According to PBE+D3(BJ), AlB3N2P2 [Pmm2] has a formation energy per atom of -0.19 eV per atom.

At the revPBE level, RuMoWB2 [Cmmm] (remark: doubtful: it includes the strain energy of another functional's geometry) shows a formation energy per atom of -0.28 eV per atom.

According to DFT-PBE, NiCo2Si6 [Immm] has a formation energy per atom of -0.46 eV per atom.

According to PBE+U, Rb4Ni2O5 [P21/c] has a formation energy per atom of -1.25 eV per atom.

At the AM05 level, In3ScAl2N6 [P31m] shows a formation energy per atom of -0.77 eV per atom.

According to SevenNet-l3i5 (machine-learned potential), half-Heusler yttrium platinum antimonide has a formation energy per atom of -1.23 eV per atom.

At the DFT-r2SCAN level, Ga3In3PAs5 [Pmm2] shows a formation energy per atom of -0.40 eV per atom.

According to SevenNet-l3i5+D3(BJ) (machine-learned potential), NaLi7O4 [Cm] has a formation energy per atom of -1.84 eV per atom.

At the DFT-PBEsol level, RuPtGeSi [Pm] shows a formation energy per atom of -0.56 eV per atom.

At the DFT-PBE level, Bi3CoTb [Pbcm] shows a formation energy per atom of -0.26 eV per atom.

At the AM05 level, Pt2CoSi6 [P-3m1] (remark: doubtful: it includes the strain energy of another functional's geometry) shows a formation energy per atom of -0.55 eV per atom.

According to DFT-r2SCAN, GaB3N2P2 [Pmm2] (remark: doubtful: it includes the strain energy of another functional's geometry) has a formation energy per atom of -0.12 eV per atom.